Simulation summary

bare Ta(110), surface Ta atom (bonded to H and 10 Ta, and to C of the adsorbate; 0.1 Å above the adsorbate-free surface's top heavy atom; one of 2 alike) beside reacted ZnEt2 (split into C2H5Zn (on Ta) and C2H5 (on Ta)), coverage 0.81 per nm² / r2SCAN ΔSCF on r2SCAN+rVV10 geometries (remark: its lab check passed, but had no case like this; other products may be lower) / Ta 4f7/2 core-level binding energy relative to E_F (calibrated against one experimental peak): 22.07 eV / Ta 4f7/2 binding energy shift relative to the substrate peak: 0.50 eV / initial-state part of BE(Ta 4f7/2) − BE(substrate Ta 4f7/2): 0.60 eV / final-state contribution to the Ta 4f7/2 core-level shift relative to the substrate peak: -0.10 eV